DFT results

| compound | space group | system | functional | remark | result |
|---|---|---|---|---|---|
| tetragonal intermetallic LiSrBi | P4/nmm, tetragonal | (100) surface, 12.0 Å film | MVS | - | ionization potential 3.70 eV |
| monoclinic In3GaSe2S2 | Cm, monoclinic | S_i× defect, 24-atom cell | optB86b-vdW | - | computed largest eigenvalue gap in the neighborhood of the Fermi level 1.181 eV; computed E_gap (HOMO-LUMO) 1.181 eV |
| tetragonal TlHBr2 | I4/mcm, tetragonal | (100) surface, 14.7 Å film | HISS | - | computed Eg^dir 3.915 eV |
| rhombohedral potassium lithium arsenide KLi2As | R-3m, rhombohedral | - | HSE06 | - | average electron effective mass 0.22 m_e |
| Ni2Ag2In5Bi | P3m1 | (11-20) surface, 9.0 Å film | HSE06 | - | computed E_gap 0.00 eV |
| cubic tin cobalt germanide SnCoGe | F-43m, cubic | (110) surface, 6.2 Å film | r²SCAN+rVV10 | doubtful: the k-mesh, or the interpolation on it, may be too coarse | mean density of states in a window of roughly ±0.2 eV centred on EF 0.691 states/eV per atom |
| Zr2Ti2C3 | C2/m | (001) surface, 10.5 Å film | r2SCAN | - | surface energy γ 2.15 J m⁻² |
| monoclinic Na4SiCN4 | C2/m, monoclinic | - | PBEsol | doubtful | ε(0) 9.6 |
| trigonal sodium lithium beryllium arsenide NaLiBe2As2 | P-3m1, trigonal | (11-20) surface, 5.7 Å film | PBEsol | - | surface energy γ 0.80 J m⁻² |
| monoclinic magnesium tin zinc oxide MgSn4ZnO6 | Cm, monoclinic | two-dimensional structure, 2 layers | HSE06+D3 | doubtful | E_vac − E_CBM 3.09 eV |
| orthorhombic intermetallic Ta2Zn3Al3 | Pmmm, orthorhombic | V_Zn× defect (next to 4 Al, 4 Ta and 4 Zn), 32-atom cell, from the pure elements | PBEsol | - | E_f 1.34 eV |
| tetragonal intermetallic Pu2Ni2Sn | P4/mbm, tetragonal | - | HSE06 | not the ground state | total magnetic moment per atom 2.05 μ_B/atom |